Compound & Symmetry & System & Theory & Remark & Result \\
\hline
La3Zn2Ga & P4/mmm & Ag substituting for Zn, 1 in 8 & r²SCAN+SOC & - & electronic density of states near the Fermi level (within about 0.4 eV) 0.861 states/eV per atom \\
Ba2CaS3 & Immm & (100) surface, 8.6 Å film & DFT-HSE06 & - & IP 4.61 eV \\
orthorhombic intermetallic Pd2Al & Pnma, no. 62 & Mn_Al center, 1 of 8 replaced & AM05 & - & electronic density of states near the Fermi level (within about 0.4 eV) 0.367 states/eV per atom; spin polarization P close to the Fermi level 0.75 %; total magnetization of the cell 4.321 μB; largest single-site spin moment (m_max) 3.954 μB \\
rhombohedral cobalt molybdenum silicide (Co2MoSi3) & R3m, no. 160 & - & DFT-PBEsol & doubtful: the gap is so narrow that the bands may be inverted & reciprocal of the direction-averaged inverse hole effective mass 0.930 mₑ \\
Cr3Si-type PtTi3 & - & Fe_Ti center, 1 of 24 replaced & PBEsol+DMFT & - & highest long-lived on-site d-electron moment in the paramagnetic (PM) phase 0.499 μB; highest instantaneous on-site magnetic moment of the d electrons 1.896 μB \\
tetragonal titanium vanadium germanide (TiVGe) & P4/nmm, no. 129 & (001) surface plane, t_film = 14.0 Å & DFT-PBEsol & - & calculated Eg 0.00 eV \\
tetragonal intermetallic Hf2TiNi(110) slab & P4/mmm, no. 123 & t_film = 6.6 Å & SG4 & doubtful: it includes the strain energy of another functional's geometry & γ_surf 1.98 J/m² \\
monoclinic yttrium scandium indium nitride (YSc2In2N5) & C2/m, no. 12 & - & DFT-r2SCAN & - & formation energy per atom -1.24 eV atom⁻¹ \\
orthorhombic Cu3Al5Pt4Ta2Ti2 & Fmm2, no. 42 & - & DFT-r2SCAN & - & mean nearest-neighbour (NN) distance of copper for a coordination number of 12 2.749 Å \\
Ag3NO3Se & R3c & Co substituting for Ag, 1 in 12 & DFT-HSE06 & - & substitution energy -0.31 eV \\
trigonal lanthanum silver cadmium phosphide (LaAgCdP2) & P3m1, no. 156 & V_P^0 center (next to 3 Ag, 1 Cd and 3 La), 45-atom simulation cell & DFT-HSE06 & doubtful & total magnetization of the cell 0.250 μB; largest single-site spin moment (m_max) 0.023 μB \\
orthorhombic ordered RuCl2.5I0.5 & Amm2, no. 38 & Xe_i^0 center, 32-atom simulation cell & DFT-r2SCAN & - & electronic density of states near the Fermi level (within about 0.4 eV) 0.564 states/eV per atom \\
tetragonal vanadium gallium boride (V5GaB2) & I4/mcm, no. 140 & Vac_B^0 center, 32-atom simulation cell & SCAN+rVV10 & - & electronic density of states near the Fermi level (within about 0.4 eV) 0.670 states/eV per atom \\
tetragonal VRbCsF2Br4 & I-4m2, no. 119 & - & DFT-HSE06 & - & formation energy per atom -2.09 eV atom⁻¹ \\
triclinic In6P2As3Sb & P1, no. 1 & Sb_As^0 center (site 1 of 3), 24-atom supercell, referenced to the pure elements & PET-OMat-S+D3(BJ) (machine-learned potential) & - & defect formation enthalpy ΔHf 0.45 eV \\
monoclinic intermetallic Ta2V4RhNi & Pm, no. 6 & - & DFT-r2SCAN & - & mean nearest-neighbour (NN) distance of vanadium for a coordination number of 14 2.812 Å; mean nearest-neighbour (NN) distance of tantalum for a coordination number of 14 2.822 Å \\
orthorhombic barium hexafluorohafnate & Cmme, no. 67 & - & PET-MAD-S 1.6 (machine-learned potential) & - & atomic volume 14.8 A^3/atom \\
TiAu3Zn2 & P4/mmm & - & PET-OMat-S (machine-learned potential) & - & atomic volume 16.6 A^3/atom \\
BeZn3Te4 & I-42m & As substituting for Te, 1 in 16 & DFT-HSE06 & doubtful: it includes the strain energy of another functional's geometry & substitution energy 1.66 eV \\
zinc-blende AlP & F-43m & Ir substituting for Al, 1 in 27 & MS1 & doubtful & total magnetization of the cell 0.247 μB; largest single-site spin moment (m_max) 0.091 μB \\
trigonal Zn2BeSeTe2(11-20) slab & P3m1, no. 156 & t_film = 4.1 Å & BEEF-vdW & - & calculated Eg 2.62 eV \\
hexagonal intermetallic Mg3ZnAl3 & P6_3/m, no. 176 & - & DFT-r2SCAN & doubtful & electronic density of states near the Fermi level (within about 0.4 eV) 0.350 states/eV per atom \\
tetragonal barium gold aluminum germanide (BaAuAl2Ge) & I4mm, no. 107 & Si_Ge center, 1 of 5 replaced & DFT-HSE06 & - & substitution energy 0.27 eV \\
Hg8N4ICl3 & P-3m1 & - & DFT-HSE06 & doubtful: the cell and its end members may not have kept one structure & mixing energy relative to Hg2NCl and Hg2NI in the P63/mmc structure 4.304 meV/atom \\